When the aqueous cleavage of the Y-O bond of YF2(H2O)-OY(OH)2(H2O) (a cluster model of Y2O3) by H3PO4 (3 further explicit waters, etchant at 1 mol/L, an alternative to the lowest path found, a path on which the metal first binds the new group) is calculated with r²SCAN-D4/SMD//B3LYP-D4 (remark: this method missed its lab check; the metal has fewer neighbors than in many solids, so may react far more easily than its film; the metal may hold too few waters; ωB97M-V's barriers on metals are below measured ones; forms with a further bridge, which can be much lower, were left out), the overall free-energy barrier ΔG‡ (25 °C, largest climb from the reactants or any earlier minimum) is 37.6 kJ mol⁻¹.
When N added to a regular C-C bond near the SiO2/4H-SiC polar-face interface (model 4) (1.1 Å into the 4H-SiC from interface 1, the Si face, (0001), of 4H-SiC against SiO2) is calculated with TASK (remark: one site in one model; one charge is only metastable; the passivant doesn't stay bonded at the defect; the defect moves or rebonds away from this site; includes a wider rearrangement of the stack; the same calculation in HSE06 missed its lab check), the thermodynamic transition level ε(+2/+1) relative to the 4H-SiC valence band maximum is -1.14 eV.
We ran r²SCAN on one impact of a neutral 50 eV Ar atom on Si(100)-(2×1), with one F on each dimer atom (incident at 75° from the normal, on a line that passes 1.24 Å from F 1.5 Å above the top and 0.74 Å from F 1.5 Å above the top, slab at 0 K) (remark: not checked against measurements; one trajectory, not a mean) and found that its reaction energy for initial slab + free projectile → relaxed slab + outgoing species at rest is 1.24 eV.
We ran rev-vdW-DF2 on an ordered monolayer of the carboxylic acid C7H5F9O2 (R-COOH → RCOO* + ½ H2, R = 1H,1H,2H,2H-perfluorohexyl) on clean Ir(111) (2.24 molecules per nm², 1 per cell) (remark: this kind of calculation missed its lab check; such tilts were far too large) and found that its θ_tilt of the chains (vs surface normal) is 65 degrees.
When F migration by the interstitial mechanism in TaN (P-62m) (on the way F takes a site of N and pushes that atom out, in the fastest direction, nearly isotropic) is calculated with RPBE + harmonic transition-state theory on rescaled r²SCAN geometries and vibrations (remark: not checked against measurements; a lower path may have been missed), the log₁₀[D(100 °C)/(m² s⁻¹)] is -60.5, the log₁₀[D(400 °C)/(m² s⁻¹)] is -36.0, the log₁₀[D(800 °C)/(m² s⁻¹)] is -24.7, the apparent activation energy of the diffusion coefficient at 400 °C is 4.07 eV and the common logarithm of the diffusion frequency factor D₀ in m²/s at 400 °C is -5.6.
When BAs (F-43m) with Se on 1.56% of the As sites (5.7×10²⁰ cm⁻³) (periodic array of neutral dopants, at the undoped r2SCAN lattice, no spin-orbit coupling) is calculated with r²SCAN (remark: the same calculation in HSE06 missed its lab check), the calculated band gap change of the undoped host at the same electron concentration in a jellium background is -0.005 eV, the optical effective mass for the same electron doping modelled by a uniform neutralising background instead of dopants is 0.330 m₀ and the unscreened plasma energy Ep of the undoped host with an equal conduction-electron density on a uniform positive background is 1.54 eV.
When SiH3CH3 adsorbed on Ni/Si-terminated NiSi(111) precovered with 8.6 CO per nm² (1.16 nm² cell) is calculated with rev-vdW-DF2 (remark: the surface itself rearranges), the net Bader charge of the adsorbate is 0.03 e, the Δφ on adsorption is -0.31 eV and the upper end of the adsorbate's harmonic vibrational spectrum is 3032 cm⁻¹.
We ran r²SCAN on an O atom (neighbours Zn at 1.94 Å (which has 5 O), Zn at 1.97 Å (4 O), Zn at 1.97 Å (5 O), Zn at 2.02 Å (4 O); 2.39 Å from the defect) at interstitial H (charge -1; as H on metal; nearest metals Zn at 1.7 Å, Zn at 1.7 Å, Zn at 2.6 Å, Zn at 2.7 Å and Zn at 2.9 Å) in a-In-Zn-O (cation ratio In:Zn = 1:2) (remark: not checked against measurements; a learned potential made the glass; usually not the lowest form at this charge; includes a lasting rearrangement of the glass; without the cell's charged background, about 0.2 eV higher per unit of positive charge; with the core hole its sign may differ) and found that its initial-state O 1s binding energy relative to the average for oxygen in the defect-free film is -0.59 eV and its ΔEB(O 1s, initial state) with respect to the same site in the defect-free cell is -0.57 eV.
We ran LAK on r²SCAN geometries on Se-substituted InN (P63mc, N-site dopant fraction 2.78%, dopant density 8.9×10²⁰ cm⁻³) (periodic array of neutral dopants, at the undoped r2SCAN lattice, no spin-orbit coupling) (remark: not checked against measurements) and found that its Fermi energy measured from the bottom of the conduction band in the dopant-free host with as many added electrons and a uniform neutralizing background is 1.523 eV.
When the activated complex [Sn(N(CH3)2)4·Si2H6]‡ of the gas-phase silylation to Sn(N(CH3)2)3(SiH3) + SiH3N(CH3)2 (singlet path) is calculated with ωB97X-D3(BJ), the length of the breaking Sn–N bond is 2.15 Å, the Mayer bond order (MBO) of the Sn–N bond being broken is 0.53, the r_Si–Si (bond being broken) is 2.56 Å, the breaking-bond Si-Si bond order (Mayer) is 0.69, the Sn-Si distance (forming bond) is 2.99 Å and the MBO of the forming Sn–Si bond is 0.38.
We ran LAK on r²SCAN geometries on a Ga atom (bonded to 4 O and 1 H; to 5 O without the defect; 1.85 Å from the defect) at interstitial H (charge -1; as H on metal; nearest metals In at 1.8 Å, Ga at 1.9 Å, In at 2.5 Å, Zn at 2.6 Å and In at 3.2 Å) in amorphous In-Ga-Zn-O (In:Ga:Zn = 2:3:1) (remark: such values missed their lab check; a learned potential made the glass; usually not the lowest form at this charge) and found that its C_Q(⁷¹Ga) is 27.5 MHz.
When a Zn atom (with a share of the trapped electrons; neighbours O at 1.96 and 2.08 Å; nearest metal Zn at 2.31 Å; 3.88 Å from the defect) at interstitial H (charge -1; as a hydroxyl; nearest metals Ga at 2.5 Å, Zn at 2.5 Å, Zn at 2.5 Å, Zn at 2.6 Å and Ga at 2.7 Å) in a-Ga-Zn-O (cation ratio Ga:Zn = 2:1) is calculated with HSE06 ΔSCF on r²SCAN geometries (remark: not checked against measurements; a learned potential made the glass; metals trap two of the electrons; includes a lasting rearrangement of the glass; without the cell's charged background, about 0.2 eV higher per unit of positive charge), the ΔBE(Zn 2p) relative to the Zn mean in the defect-free film is -0.32 eV.
We ran r²SCAN+rVV10 on a freestanding Hf0.5Zr0.5O2 membrane with (101) faces and 8 cation layers, derived from the polar oIII polymorph (Pca2_1) (polar axis c, Hf and Zr in alternate planes, 1×2 cell, with 1 × (O²⁻ added on the positive face and O²⁻ taken off on the negative face) per 74 Å² cell) (remark: not checked against measurements) and found that its average bond length d_avg of O coordinated to 2 metal atoms at the surface with negative polarization charge is 2.03 Å, its mean atoms-in-molecules (AIM) charge per O atom bonded to 2 cations at the negative (P−) polar face is -1.28 e, its average bond length d_avg of O coordinated to 3 metal atoms at the surface with negative polarization charge is 2.13 Å and its mean atoms-in-molecules (AIM) charge per O atom bonded to 3 cations at the negative (P−) polar face is -1.31 e.
We ran rev-vdW-DF2 on C2H5 adsorbed on Ru(0001) precovered with 1.3 dmpd per nm² (1.59 nm² cell, dmpd: 2,4-dimethylpentadienyl) and found that its net Bader charge of the adsorbate is -0.32 e, its Δφ on adsorption is -0.18 eV and its upper end of the adsorbate's harmonic vibrational spectrum is 3011 cm⁻¹.
When the Be(Ga)–Cd(Ga) pair in GaN (in its lowest form at each charge) is calculated with HSE06 (remark: the pair may not be bound; not checked against measurements), the Ω_rel for q = -2 with EF at the valence-band maximum is 2.1 Å³, the ΔV_rel (q = -2, EF = EC) is -10.1 Å³, the sensitivity of the defect formation energy to biaxial tensile strain in the (001) plane, charge state -2, electron chemical potential at the VBM is 3 meV/%, the strain derivative of the defect formation energy for uniaxial stress along [100] (tensile strain positive), charge state -2, EF at the VBM, minimum over defect orientations is -4 meV/% and the max. dE_f/dε over orientations (uniaxial stress ∥ [100], tensile ε > 0, q = -2, EF = E_VBM) is 6 meV/%.
We ran ωB97M-V/SMD//B3LYP-D4 with 12 explicit outer waters on the aqueous-phase ligand exchange [Sn(C3H2O4)(H2O)2] + C3H2O4²⁻ → [Sn(C3H2O4)2]²⁻ + 2 H2O (ligand, in any protonation state: malonate) (remark: this method missed its lab check; the method's mean absolute error on like measurements is 2.5 log units) and found that its log₁₀ K_bind (25 °C) is 3.5 and its ΔG°_rxn(25 °C) is -20.2 kJ mol⁻¹.
We ran HSE06 on the point defect Co(Ga) in AsGa (charge -1, spin 3/2, about Td symmetry, nucleus: Ga with 4 As at 2.45 to 2.46 Å, 6.94 Å from the atom with the most spin, mean of 12 alike) (remark: the isotropic part lacks core polarization) and found that its ⁶⁹Ga A-tensor eigenvalue of least magnitude is -0.46 MHz, its intermediate-magnitude principal value of the ⁶⁹Ga hyperfine tensor is -0.60 MHz and its ⁶⁹Ga A-tensor eigenvalue of largest magnitude is -0.63 MHz.
We ran r²SCAN ΔSCF on r²SCAN+rVV10 geometries on a W atom (in ClOW; bonded to O and Cl, and to 3 W of the surface) of reacted WOCl4 (split into ClOW (on W) and 3 × Cl (on W)) on clean W(110) (coverage 0.88 per nm²) (remark: not checked against measurements; other products may be lower; less sure for a transition metal in a compound) and found that its work-function-corrected W 4f7/2 binding-energy shift (φ of the adsorbate-free surface added) relative to W coordinated by O and 4 Cl in the free WOCl4 molecule is -6.43 eV, its initial-state part of the W 4f7/2 shift (relative to W bonded to O and 4 Cl in gaseous WOCl4, after adding the adsorbate-free surface's work function) is -3.20 eV and its final-state (screening) part of the W 4f7/2 shift (relative to W bonded to O and 4 Cl in gaseous WOCl4, after adding the adsorbate-free surface's work function) is -3.23 eV.
When the point defect Pd(Pb) in rhombohedral ordered PbZr0.5Ti0.5O3 (R3m) (on the 3a site with 9 O neighbours at a mean 2.77 Å) is calculated with r²SCAN with HSE06 band edges + a polaron self-interaction correction (remark: a lower state may be missing; less sure for a partly filled d or f shell; the host's gap is unsure), the E(0/+1) - E_VBM is 0.79 eV and the E_CBM - E(0/+1) is 3.09 eV.
When the gas-phase oxidative addition of CH4 to MoI4 to form MoH(CH3)I4 is calculated with ωB97M-V//ωB97X-D3(BJ) (remark: this method missed its lab check on activation energies), the Δ‡H at 298 K (singlet PES, referenced to separated reactants) is 215.1 kJ mol⁻¹.
We ran r²SCAN+rVV10 on the reaction Ge-Se + H2O → Ge-OH + H-Se of one molecule with one Ge-Se bond in vitreous GeSe2 (at one 2.41 Å bond picked for a low transition state, with the attacked Ge bonded to 4 Se, and the leaving Se to 2 Ge at an angle of 108° to the bond, with the molecule beside it, before it reacts) (remark: a learned potential made the glass) and found that its attacked-Ge Bader charge is 0.98 e, its Bader effective charge of the departing Se atom is -0.56 e, its net Bader charge on the reacting molecule's O is -1.25 e and its atoms-in-molecules (AIM) net charge of the transferred hydrogen is 0.61 e.
We ran r²SCAN+rVV10 on the W(110)/w-Al0.75Y0.25N(0001)/W(110) capacitor in short circuit (8 cation planes thick, ordered alloy with zigzag chains of the rarer cation, bcc W strained to fit the film, single domain) (remark: not checked against measurements; the electrode is strained by up to 5.4%; an interface reacted) and found that its out-of-plane electric field E_film (negative if opposed to the polarization P) is 4.7 MV/cm.
We ran RPBE on rescaled rev-vdW-DF2 geometries on substitutional Zn at the Ti site 3.1 Å below the Si/Ti-terminated TiSi(210) surface (axes b < c < a) (remark: the same calculation in rev-vdW-DF2 missed its lab check on pure metals) and found that its Zn_Ti defect formation energy with chemical potentials from solid Zn and solid Ti is 2.79 eV and its energy of segregation from the corresponding site 5.1 Å deep to this site (negative if favorable) is -0.26 eV.
We ran HSE06 on the As(Si)–Va(Si) pair in 4H-CSi (P63mc) (on the hexagonal site of Si and the quasi-cubic site of Si, net spin 3 μB at charge 0 and 2 μB at charge -1, in a metastable form at charge -1) (remark: the same atoms are lower as another defect; the spin is unsure; such energies were too low in their lab check) and found that its vertical luminescence energy for conduction-band electron capture, initial defect charge 0 is 0.97 eV, its vertical absorption energy for exciting an electron from the defect at charge -1 to the conduction band is 1.55 eV, its vertical emission energy for radiative hole capture at charge state -1 is 1.59 eV and its vertical optical ionization energy, hole to the valence band, initial charge state 0 is 2.17 eV.